First-principles data

When wurtzite AlN alloyed with Ca and Si at 16.7% and 16.7% of the cation sites, respectively ((0001) monodomain film, in-plane biaxial strain -1%, a single quasi-random Al32Ca8Si8N48 configuration) is calculated with r²SCAN (remark: the same calculation in r2SCAN+rVV10 missed its lab check; functionals disagree widely), the piezoelectric strain coefficient d33,f of a clamped thin film, normal to the film plane is 1.85 pm/V.
We ran r²SCAN-D4//ωB97X-D3(BJ) on gas-phase negative ion production via e⁻ + CF3CH=CHCF3 → CF3CHCCF3 + H⁻ (parent molecule: (E)-1,1,1,4,4,4-hexafluoro-2-butene) (remark: not checked against measurements) and found that its thermodynamic energy threshold E_thr at 0 K is 3.98 eV.
We ran HSE06 on Fe at the Ga position (Fe_Ga) in InGaZnO4 (P2/m, No. 10) (Ga and Zn ordered in rows, charge +1, spin 2, about Cs symmetry, nucleus: O with 1 Fe at 1.81 Å and 3 In at 2.33 to 2.34 Å, 1.81 Å from the atom with the most spin) and found that its isotropic hyperfine parameter a for ¹⁷O is -4.91 MHz, its ¹⁷O dipolar hyperfine coupling T (A∥ = a_iso + 2T) is 6.15 MHz, its electric quadrupole interaction constant eQV_zz/h of O-17 is -6.12 MHz, its asymmetry parameter of the electric-field-gradient (EFG) tensor is 0.04, its atomic spin population (Voronoi partitioning) is -0.006 electrons and its atomic s spin population ρ_s (PAW sphere) is 0.002 electrons.
We ran HSE06 on r²SCAN+rVV10 geometries on a free-standing (100) film of 2 cation layers cut from polar orthorhombic (Pca21) Hf0.5Zr0.5O2 (polar axis c, Hf and Zr in alternate planes, in-plane lattice relaxed, with areas as cut, bare, faces named by its polarization as cut) (remark: not checked against measurements) and found that its energy of the parent bulk crystal relative to the bulk monoclinic (P21/c) phase is 66.5 meV per cation.
When the reaction cyclo[C(C(CH)(CH3))CHCHC(CH3)CHCH]* → cyclo[C(C(C)(CH3))CHCHC(CH3)CHCH]* + H* on Ru(0001) is calculated with optB88-vdW//rev-vdW-DF2 (remark: not checked against measurements), the surface reaction energy ΔE, each adsorbate in its own cell is -0.19 eV.
We ran ωB97M-V//ωB97X-D3(BJ) on the gas-phase electron–CFBrI collision process yielding the CBrI⁺ fragment ion, a neutral F atom and 2 free electrons (remark: not checked against measurements) and found that its thermodynamic energy threshold E_thr at 0 K is 12.79 eV.
We ran PBE0-D3(BJ)//ωB97X-D3(BJ) on the gas-phase dissociative electron attachment e⁻ + MoMeF → MoMe + F⁻ (remark: not checked against measurements) and found that its thermodynamic energy threshold E_thr at 0 K is 1.81 eV.
When the reaction Ni(iPr-amd)2* → Ni(iPr-amd)* + iPr-amd* on Ni/Si-terminated NiSi(111) (iPr-amd: N,N'-diisopropylacetamidinate) is calculated with r²SCAN+rVV10//rev-vdW-DF2 (remark: the same calculation in rev-vdW-DF2 missed its lab check; the barrier may be far too high, as the path may not begin at the reactant's lowest pose), the E_a from the adsorbed reactant is 0.96 eV and the apparent activation energy relative to the gas-phase reactant is -2.92 eV.